Calculated properties

[DFT-HSE06] tin substituting for gallium together with added hydrogen near the amorphous HfO2/amorphous InGaZnO4 interface, 2.9 Å into the a-InGaZnO4 from interface 1 (remark: one site in one model; not checked against measurements): E_B, positive when bound, relative to interstitial H 5.8 Å deep in amorphous InGaZnO4, E_F = E_VBM of amorphous InGaZnO4 = -0.23 eV, E_B, positive when bound, relative to interstitial H 5.8 Å deep in amorphous InGaZnO4, E_F at the centre of the amorphous InGaZnO4 gap = -0.23 eV, H binding energy relative to interstitial H 5.8 Å into a-InGaZnO4, positive if bound, E_F at the CBM of a-InGaZnO4 = -0.23 eV